First-principles data

According to RPBE, a 2D sheet of WSeTe (parallel-stacked bilayer with Se in the hollow position) (remark: doubtful) has an ionization energy of 3.8 eV. According to r2SCAN+rVV10, a 2D sheet of tungsten sulfide WS2 has an ionization energy of 6.0 eV.